First-principles data

Q: What does r²SCAN+rVV10 give for Al₃CO₂ [P3]?
A: The formation energy is -1.8 eV per atom.